Calculations on Nb3W3Ga2 in R32, #155 ((11-20) in-plane biaxial strain of +0.5%) with r²SCAN yield a density of states within about 0.2 eV of the Fermi level of 0.965 states/eV per atom. Calculations on TiNiCu2 in F-43m with EAM (force field) yield a volume of 13.4 Å³ per atom. With AM05, we obtain for Ag2Au6BiSb in C2, #5 a calculated band gap of 0.00 eV. Calculations on Bi3SbSTe5 in R3m, #160 with r2SCAN+D3(BJ) yield a hole mass (harmonic mean over directions) of 0.844 m_e. Calculations on Nb5Mn4Ru in P4/mmm (+2% biaxial strain in the (001) plane) with r²SCAN yield a mean in-plane stress, positive in tension of 8.875 GPa. Calculations on Mn3Pt in P-4m2, #115 with BEEF-vdW yield a net moment of 0.00 μB per atom. Calculations on CaMgPd2Si2 in P-3m1, #164 (+1% [11-20] uniaxial strain) with SCAN+rVV10 yield a calculated band gap of 0.00 eV. With r²SCAN, we obtain for BaZnIn in P-6m2, #187 a density of states within about 0.2 eV of the Fermi level of 0.540 states/eV per atom, a mean Fermi velocity of 4.365 10⁵ m/s and an energy relative to the C2/m structure of 9.42 meV/atom. With r²SCAN, we obtain for CePt in Cmcm, #63 (+3.6% strain along the [100] axis, no transverse cell relaxation) a net moment of 0.47 μB per atom. With r²SCAN, we obtain for InGa6P5As2 in R3m, #160 an energy of formation of -0.45 eV per atom. With HSE, we obtain for MgPb4S4Se in R3m, #160 a volume of 25.3 Å³ per atom. Calculations on InPd6Te in P4/mmm (-1% uniaxial strain along [110]) with r²SCAN yield a volume of 16.3 Å³ per atom.